Simulation summary

| compound | space group | case | functional | remark | formation energy per atom [eV atom⁻¹] | expt. |
|---|---|---|---|---|---|---|
| Ba2Sr2AgAuO4F2 | Cm | 2 + 2 superlattice | GGA-PBEsol | - | -2.34 | - |
| Rb2ZrI6 | Fm-3m, no. 225 | - | HSE | - | -1.44 | - |
| ZrTa3Al2 | Fmm2, no. 42 | - | LAK | doubtful: it includes the strain energy of another functional's geometry | -0.27 | - |
| Ag2CuNiIn4 | P-6m2, no. 187 | (1,1) superlattice | SOGGA | - | 0.06 | - |
| ordered InBr0.5Cl0.5 | Pmmm, no. 47 | (3,3) superlattice | PET-OMat-S (machine-learned potential) | - | -0.87 | - |
| LaYOs4 | F-43m | 1 + 1 superlattice | GGA-PBEsol | - | -0.08 | - |
| Ta2CSeTe | - | freestanding sheet | PET-MAD-S 1.6 (machine-learned potential) | doubtful: it includes the strain energy of another functional's geometry | -0.74 | - |
| L12 TiZn3 | Pm-3m | - | RPA@r²SCAN | - | -0.20 | - |
| Ba2Ag2BiSb | P-3m1, no. 164 | (2,2) superlattice | PBEsol+D3(BJ) | doubtful: it includes the strain energy of another functional's geometry | -0.70 | - |
| HfSb2 | P4/nmm, no. 129 | - | rSCAN | doubtful: it includes the strain energy of another functional's geometry | -0.41 | - |
| LuHBr2 | P63/mmc | - | vdW-DF-C09 | doubtful: it includes the strain energy of another functional's geometry | -1.93 | - |
| Au2Al | Pnma, no. 62 | - | GGA-PBEsol | - | -0.37 | Au2Al (γ): formation enthalpy = -104.7 kJ/mol |
| ZnGa2Se2S2 | Cmm2, no. 35 | (1,1) superlattice | r²SCAN | - | -0.82 | - |
| A15 Ta3Au | - | - | HSE | - | -0.04 | - |
| Hf2Zn | I4/mmm, no. 139 | - | vdW-DF3-opt1 | - | -0.18 | - |
| VMoGe4 | Cmmm, no. 65 | (1,1) superlattice | r²SCAN+SOC | - | -0.09 | - |
| NaAgCdSeS | P3m1, no. 156 | (2,2) superlattice | GGA-PBEsol | - | -0.58 | - |
| Mg2ZnCdSSe3 | Cm, no. 8 | (2,2) superlattice | r²SCAN | - | -1.16 | - |
| antiperovskite AlY3C | - | - | r²SCAN+D3(BJ)-ATM | - | -0.58 | - |
| BaCuSb | P6_3/mmc, no. 194 | - | r²SCAN | - | -0.84 | - |
| CsRbMg2Sb2 | P4mm, no. 99 | - | r²SCAN+rVV10 | - | -0.73 | - |
| BaAg2Sb2 | I4/mmm, no. 139 | - | MACE-MPA-0 (machine-learned potential) | - | -0.49 | - |
| CdHgZn4Se2Te4 | C222, no. 21 | (1,1) superlattice | r²SCAN | - | -0.41 | - |
| MgAuB4 | P6/mmm, no. 191 | (1,1) superlattice | GGA-PBEsol | - | 0.25 | - |